Computed values

Ag3Cr (Pm-3m); r²SCAN+rVV10; cell volume per atom 16.9 A^3/atom
Ru3WZr2Si3 (Amm2), biaxial ε∥ = +3%, (001) plane; r²SCAN; a-axis lattice constant 3.845 angstrom; b lattice parameter 11.30 angstrom; c-axis length 6.484 angstrom; ρ 8.882 g/cm^3; avg. NN distance rNN 2.532 angstrom; shortest Si nearest-neighbour distance 2.433 angstrom
cubic VPbO3 (Pm-3m), lattice fixed to that of BaVO3; r²SCAN; power reflection coefficient at 589 nm 26.13 %; optical constant n at 589 nm 3.041; extinction coefficient k at 589 nm 0.369; optical constant n at 193 nm 2.131; extinction coefficient k at 193 nm 1.552
WC-type VC; GGA-PBEsol; elastic stiffness coefficient c12 174.4 GPa; elastic stiffness coefficient c13 165.1 GPa; elastic stiffness coefficient c33 714.0 GPa; elastic stiffness coefficient c44 118.4 GPa; largest on-site spin moment 0.498 μ_B; Poisson's ratio (Voigt–Reuss–Hill average) 0.282 [lab value: VC (Fm-3m): Poisson's ratio = 0.22 (298 K)]
TiY3N (Pm-3m); N12-SX (remark: doubtful); largest on-site spin moment 1.541 μ_B
Sn2H2Cl4 (P2_1/c); HSE06+D3(BJ); computed min. direct gap 4.415 eV
AgPtB (P-3m1), -3% uniaxial strain along [11-20]; r²SCAN; energy relative to the unstrained structure 1.930 meV atom⁻¹; uniaxial stress (tension positive) -1.602 GPa
Zr2Te (Cmcm), biaxial ε∥ = -3%, (010) plane; HSE; cell volume per atom 21.3 A^3/atom
Ta2Si6C7Ge (R3m); PET-OMAD-S (machine-learned potential) (remark: without LO-TO splitting); highest Γ-point phonon frequency 849 1/cm
MnCa2SbO6 (C2/m), [001], [010] shear strain component = +3.6%; GGA-PBEsol (remark: not the ground state); largest on-site spin moment 3.245 μ_B; energy relative to the unstrained structure 3.864 meV atom⁻¹; stress in shear 2.927 GPa
In3S4 (Fd-3m), biaxial ε∥ = -2%, (001) plane; TASK; density of states within about 0.4 eV of the Fermi energy 0.333 states/eV per atom
Nb6C5S (P-31m); MS2; density of states within about 0.4 eV of the Fermi energy 0.457 states/eV per atom
Hf4ZnC3 (P63/mmc); MACE-MPA-0 (machine-learned potential); Hill shear modulus 113.0 GPa; modulus of elasticity (Hill average) 274.4 GPa; elastic stiffness coefficient c11 381.6 GPa; elastic stiffness coefficient c12 108.9 GPa; elastic stiffness coefficient c13 76.73 GPa; elastic stiffness coefficient c33 216.4 GPa
CdCaPH (P6_3mc), (0001)-plane biaxial strain: +2%, cell clamped out of plane; GGA-PBEsol; effective mass of electrons 0.46 m_0
URuGa5 (P4/mmm); PET-OMat-S (machine-learned potential) (remark: not the ground state); cell volume per atom 18.3 A^3/atom
CaZrIrAl (F-43m); GGA-PBEsol; cell volume per atom 17.7 A^3/atom
VKSe2 (P6_3/mmc), lattice fixed to that of KNbSe2; GW (G0W0@PBEsol); computed band gap Eg 0.49 eV
AlCuNi2 (Pmmn); PET-OMat-S (machine-learned potential); Hill shear modulus 53.51 GPa; modulus of elasticity (Hill average) 145.1 GPa; Poisson's ratio (Voigt–Reuss–Hill average) 0.355; polycrystalline longitudinal sound velocity 5.650 km/s; transverse acoustic velocity vT in polycrystalline form 2.677 km/s; θD from elastic constants 396.6 K
GaZnCr2 (I4/mmm); PET-OMat-S (machine-learned potential); ΔEf 0.12 eV per atom
Co3Y (R-3m); WC (remark: doubtful: it includes the strain energy of another functional's geometry); ΔEf -0.16 eV per atom
SnV3O8 (P2); r²SCAN; a-axis lattice constant 4.540 angstrom; b lattice parameter 5.509 angstrom; c-axis length 4.938 angstrom; ρ 5.372 g/cm^3; avg. NN distance rNN 1.865 angstrom; cell angle beta (conventional cell) 90.63 deg
Ti4CoNi8Al3 (P4/mmm), at 8 GPa; r²SCAN; cell volume per atom 11.8 A^3/atom
Bi2AsSeCl (I-4m2), under 2 GPa pressure; PET-OMat-S (machine-learned potential); cell volume per atom 27.3 A^3/atom
Cu3Na2O4 (Immm); DFT-LDA; cell volume per atom 10.5 A^3/atom